DFT results

Within r2SCAN+rVV10, Fr4Pd [Cmcm] is found to have a spin polarisation of the current, negative for the minority spin of 0.00 %, a root-mean-square Fermi velocity of 4.36 10⁵ m/s, a lowest plasma frequency of any direction of 1.15 eV, a resistivity times mean free path of 48.5 10⁻¹⁶ Ω m², a resistivity times mean free path, along the best axis of 30.5 10⁻¹⁶ Ω m² and a resistivity times mean free path, along the worst axis of 141.8 10⁻¹⁶ Ω m².

Within r2SCAN, AuBe$_2$ [P6$_3$/mmc] is found to have a spin polarisation of the current, negative for the minority spin of 0.00 %, a lowest plasma frequency of any direction of 3.42 eV, a highest plasma frequency of any direction of 3.71 eV, a resistivity times mean free path of 25.1 10⁻¹⁶ Ω m², a resistivity times mean free path, along the best axis of 22.2 10⁻¹⁶ Ω m² and a resistivity times mean free path, along the worst axis of 26.8 10⁻¹⁶ Ω m².

Within r2SCAN+rVV10, Bi$_3$Se$_4$ [R$\bar{3}$m] is found to have a spin polarisation of the current, negative for the minority spin of 0.00 %, a root-mean-square Fermi velocity of 5.41 10⁵ m/s, a lowest plasma frequency of any direction of 1.83 eV, a resistivity times mean free path of 30.4 10⁻¹⁶ Ω m², a resistivity times mean free path, along the best axis of 24.7 10⁻¹⁶ Ω m² and a resistivity times mean free path, along the worst axis of 55.8 10⁻¹⁶ Ω m².

Ir4Si3As [Pm] was studied in r2SCAN, where its spin polarisation of the current, negative for the minority spin equals 0.00 %, its lowest plasma frequency of any direction equals 2.21 eV, its highest plasma frequency of any direction equals 5.53 eV, its resistivity times mean free path equals 21.4 10⁻¹⁶ Ω m², its resistivity times mean free path, along the best axis equals 11.6 10⁻¹⁶ Ω m² and its resistivity times mean free path, along the worst axis equals 44.6 10⁻¹⁶ Ω m².

PrOs4P12 [Im-3] was studied in r2SCAN, where its spin polarisation of the current, negative for the minority spin equals 0.00 %, its lowest plasma frequency of any direction equals 1.69 eV, its highest plasma frequency of any direction equals 1.69 eV, its resistivity times mean free path equals 45.4 10⁻¹⁶ Ω m², its resistivity times mean free path, along the best axis equals 45.4 10⁻¹⁶ Ω m² and its resistivity times mean free path, along the worst axis equals 45.4 10⁻¹⁶ Ω m².

Within r2SCAN+rVV10, TlBi [P4/mmm] is found to have a spin polarisation of the current, negative for the minority spin of 0.00 %, a root-mean-square Fermi velocity of 10.39 10⁵ m/s, a lowest plasma frequency of any direction of 5.50 eV, a resistivity times mean free path of 12.1 10⁻¹⁶ Ω m², a resistivity times mean free path, along the best axis of 10.6 10⁻¹⁶ Ω m² and a resistivity times mean free path, along the worst axis of 17.4 10⁻¹⁶ Ω m².

rock-salt HfC [Fm$\bar{3}$m] was studied in r2SCAN, where its spin polarisation of the current, negative for the minority spin equals 0.00 %, its lowest plasma frequency of any direction equals 3.74 eV, its highest plasma frequency of any direction equals 3.74 eV, its resistivity times mean free path equals 27.8 10⁻¹⁶ Ω m², its resistivity times mean free path, along the best axis equals 27.8 10⁻¹⁶ Ω m² and its resistivity times mean free path, along the worst axis equals 27.8 10⁻¹⁶ Ω m².

AlTa$_4$Te$_4$ [Pbam] was studied in r2SCAN, where its spin polarisation of the current, negative for the minority spin equals 0.00 %, its lowest plasma frequency of any direction equals 0.52 eV, its highest plasma frequency in r2SCAN equals 2.44 eV, its resistivity times mean free path equals 55.9 10⁻¹⁶ Ω m², its resistivity times mean free path, along the best axis equals 23.9 10⁻¹⁶ Ω m² and its resistivity times mean free path, along the worst axis equals 235.2 10⁻¹⁶ Ω m².

Within r2SCAN, 1T-TaS2 [P-3m1] is found to have a spin polarisation of the current, negative for the minority spin of 0.00 %, a lowest plasma frequency of any direction of 2.07 eV, a highest plasma frequency of any direction of 5.70 eV, a resistivity times mean free path of 13.4 10⁻¹⁶ Ω m², a resistivity times mean free path, along the best axis of 9.6 10⁻¹⁶ Ω m² and a resistivity times mean free path, along the worst axis of 59.0 10⁻¹⁶ Ω m².

HfZr$_2$C$_2$ [R$\bar{3}$m] was studied in r2SCAN, where its spin polarisation of the current, negative for the minority spin equals 0.00 %, its lowest plasma frequency of any direction equals 1.67 eV, its highest plasma frequency of any direction equals 2.92 eV, its resistivity times mean free path equals 26.2 10⁻¹⁶ Ω m², its resistivity times mean free path, along the best axis equals 21.6 10⁻¹⁶ Ω m² and its resistivity times mean free path, along the worst axis equals 45.8 10⁻¹⁶ Ω m².

Cu$_2$In$_3$Sn [Pn$\bar{3}$m] was studied in r2SCAN, where its spin polarisation of the current, negative for the minority spin equals 0.00 %, its lowest plasma frequency of any direction equals 7.32 eV, its highest plasma frequency of any direction equals 7.32 eV, its resistivity times mean free path equals 11.7 10⁻¹⁶ Ω m², its resistivity times mean free path, along the best axis equals 11.7 10⁻¹⁶ Ω m² and its resistivity times mean free path, along the worst axis equals 11.7 10⁻¹⁶ Ω m².

Ti$_2$NS$_2$ [P$\bar{3}$m1] was studied in r2SCAN, where its spin polarisation of the current, negative for the minority spin equals 0.00 %, its lowest plasma frequency of any direction equals 1.13 eV, its highest plasma frequency of any direction equals 4.77 eV, its resistivity times mean free path equals 17.5 10⁻¹⁶ Ω m², its resistivity times mean free path, along the best axis equals 12.0 10⁻¹⁶ Ω m² and its resistivity times mean free path, along the worst axis equals 204.0 10⁻¹⁶ Ω m².

Within r2SCAN, TaMoN2 [P-6m2] is found to have a spin polarisation of the current, negative for the minority spin of 0.00 %, a lowest plasma frequency of any direction of 5.23 eV, a highest plasma frequency of any direction of 5.50 eV, a resistivity times mean free path of 8.8 10⁻¹⁶ Ω m², a resistivity times mean free path, along the best axis of 8.3 10⁻¹⁶ Ω m² and a resistivity times mean free path, along the worst axis of 9.1 10⁻¹⁶ Ω m².

Sb2Te [P-3m1] was studied in r2SCAN+rVV10, where its spin polarisation of the current, negative for the minority spin equals 0.00 %, its root-mean-square Fermi velocity equals 13.77 10⁵ m/s, its lowest plasma frequency of any direction equals 8.80 eV, its resistivity times mean free path equals 8.6 10⁻¹⁶ Ω m², its resistivity times mean free path, along the best axis equals 7.9 10⁻¹⁶ Ω m² and its resistivity times mean free path, along the worst axis equals 8.9 10⁻¹⁶ Ω m².

Within r2SCAN, K$_2$SnNb$_3$O$_8$F [Cm] is found to have a spin polarisation of the current, negative for the minority spin of 0.00 %, a lowest plasma frequency of any direction of 3.17 eV, a highest plasma frequency of any direction of 3.40 eV, a resistivity times mean free path of 22.2 10⁻¹⁶ Ω m², a resistivity times mean free path, along the best axis of 21.4 10⁻¹⁶ Ω m² and a resistivity times mean free path, along the worst axis of 22.9 10⁻¹⁶ Ω m².

Hg$_2$Ge$_2$O$_7$ [Fd$\bar{3}$m] was studied in r2SCAN+rVV10, where its spin polarisation of the current, negative for the minority spin equals -100 %, its root-mean-square Fermi velocity equals 0.93 10⁵ m/s, its lowest plasma frequency of any direction equals 1.06 eV, its resistivity times mean free path equals 43.4 10⁻¹⁶ Ω m², its resistivity times mean free path, along the best axis equals 43.4 10⁻¹⁶ Ω m² and its resistivity times mean free path, along the worst axis equals 43.4 10⁻¹⁶ Ω m².

Cu$_4$Zn$_3$Ga [Im$\bar{3}$m] was studied in r2SCAN, where its spin polarisation of the current, negative for the minority spin equals 0.00 %, its lowest plasma frequency of any direction equals 8.49 eV, its highest plasma frequency of any direction equals 8.49 eV, its resistivity times mean free path equals 9.1 10⁻¹⁶ Ω m², its resistivity times mean free path, along the best axis equals 9.1 10⁻¹⁶ Ω m² and its resistivity times mean free path, along the worst axis equals 9.1 10⁻¹⁶ Ω m².

PtGe2 [Fm-3m] was studied in r2SCAN, where its spin polarisation of the current, negative for the minority spin equals 0.00 %, its lowest plasma frequency of any direction equals 6.27 eV, its highest plasma frequency of any direction equals 6.27 eV, its resistivity times mean free path equals 11.4 10⁻¹⁶ Ω m², its resistivity times mean free path, along the best axis equals 11.4 10⁻¹⁶ Ω m² and its resistivity times mean free path, along the worst axis equals 11.4 10⁻¹⁶ Ω m².

Within r2SCAN, Pb$_2$SnAs$_2$ [R$\bar{3}$m] is found to have a spin polarisation of the current, negative for the minority spin of 0.00 %, a lowest plasma frequency of any direction of 3.56 eV, a highest plasma frequency of any direction of 4.66 eV, a resistivity times mean free path of 28.4 10⁻¹⁶ Ω m², a resistivity times mean free path, along the best axis of 22.2 10⁻¹⁶ Ω m² and a resistivity times mean free path, along the worst axis of 32.9 10⁻¹⁶ Ω m².

Within r2SCAN+rVV10, HgGa$_2$ [P$\bar{3}$m1] is found to have a spin polarisation of the current, negative for the minority spin of 0.00 %, a root-mean-square Fermi velocity of 13.90 10⁵ m/s, a lowest plasma frequency of any direction of 8.54 eV, a resistivity times mean free path of 7.9 10⁻¹⁶ Ω m², a resistivity times mean free path, along the best axis of 7.4 10⁻¹⁶ Ω m² and a resistivity times mean free path, along the worst axis of 9.3 10⁻¹⁶ Ω m².

LiSb$_2$ [Fm$\bar{3}$m] was studied in r2SCAN+rVV10, where its spin polarisation of the current, negative for the minority spin equals 0.00 %, its root-mean-square Fermi velocity equals 15.50 10⁵ m/s, its lowest plasma frequency of any direction equals 10.03 eV, its resistivity times mean free path equals 7.6 10⁻¹⁶ Ω m², its resistivity times mean free path, along the best axis equals 7.6 10⁻¹⁶ Ω m² and its resistivity times mean free path, along the worst axis equals 7.6 10⁻¹⁶ Ω m².

Within r2SCAN, Na$_7$CN$_2$ [C2/m] is found to have a spin polarisation of the current, negative for the minority spin of 0.00 %, a highest plasma frequency of any direction of 4.73 eV, a resistivity times mean free path of 27.4 10⁻¹⁶ Ω m², a resistivity times mean free path, along the best axis of 18.4 10⁻¹⁶ Ω m², a root-mean-square Fermi velocity of 7.79 10⁵ m/s and a plasma frequency along a of 4.73 eV.

Dy$_5$S$_7$ [C2/m] was studied in r2SCAN+rVV10, where its spin polarisation of the current, negative for the minority spin equals 0.00 %, its root-mean-square Fermi velocity equals 6.29 10⁵ m/s, its lowest plasma frequency of any direction equals 0.99 eV, its resistivity times mean free path equals 63.3 10⁻¹⁶ Ω m², its resistivity times mean free path, along the best axis equals 28.4 10⁻¹⁶ Ω m² and its resistivity times mean free path, along the worst axis equals 280.0 10⁻¹⁶ Ω m².

Cu$_6$Zn$_6$Al [Fmm2] was studied in r2SCAN, where its spin polarisation of the current, negative for the minority spin equals 0.00 %, its lowest plasma frequency of any direction equals 5.51 eV, its highest plasma frequency of any direction equals 5.63 eV, its resistivity times mean free path equals 16.6 10⁻¹⁶ Ω m², its resistivity times mean free path, along the best axis equals 16.3 10⁻¹⁶ Ω m² and its resistivity times mean free path, along the worst axis equals 16.9 10⁻¹⁶ Ω m².

Pt$_2$Te [P6$_3$/mmc] was studied in r2SCAN, where its spin polarisation of the current, negative for the minority spin equals 0.00 %, its lowest plasma frequency of any direction equals 5.60 eV, its highest plasma frequency of any direction equals 7.00 eV, its resistivity times mean free path equals 10.8 10⁻¹⁶ Ω m², its resistivity times mean free path, along the best axis equals 8.3 10⁻¹⁶ Ω m² and its resistivity times mean free path, along the worst axis equals 12.6 10⁻¹⁶ Ω m².

Within r2SCAN+rVV10, CuAuHg [F-43m] is found to have a spin polarisation of the current, negative for the minority spin of 0.00 %, a root-mean-square Fermi velocity of 12.80 10⁵ m/s, a lowest plasma frequency of any direction of 8.24 eV, a resistivity times mean free path of 9.4 10⁻¹⁶ Ω m², a resistivity times mean free path, along the best axis of 9.4 10⁻¹⁶ Ω m² and a resistivity times mean free path, along the worst axis of 9.4 10⁻¹⁶ Ω m².

Within r2SCAN, NaBiInF6 [F-43m] is found to have a spin polarisation of the current, negative for the minority spin of 0.00 %, a lowest plasma frequency of any direction of 2.49 eV, a highest plasma frequency of any direction of 2.49 eV, a resistivity times mean free path of 33.1 10⁻¹⁶ Ω m², a resistivity times mean free path, along the best axis of 33.1 10⁻¹⁶ Ω m² and a resistivity times mean free path, along the worst axis of 33.1 10⁻¹⁶ Ω m².

Within r2SCAN, Ta$_2$CN [P6$_3$/mmc] is found to have a spin polarisation of the current, negative for the minority spin of 0.00 %, a lowest plasma frequency of any direction of 4.46 eV, a highest plasma frequency of any direction of 4.96 eV, a resistivity times mean free path of 11.4 10⁻¹⁶ Ω m², a resistivity times mean free path, along the best axis of 11.0 10⁻¹⁶ Ω m² and a resistivity times mean free path, along the worst axis of 11.6 10⁻¹⁶ Ω m².

Nb5Si3 [I4/mcm] was studied in r2SCAN, where its spin polarisation of the current, negative for the minority spin equals 0.00 %, its lowest plasma frequency of any direction equals 3.63 eV, its highest plasma frequency of any direction equals 3.74 eV, its resistivity times mean free path equals 18.1 10⁻¹⁶ Ω m², its resistivity times mean free path, along the best axis equals 17.2 10⁻¹⁶ Ω m² and its resistivity times mean free path, along the worst axis equals 18.6 10⁻¹⁶ Ω m².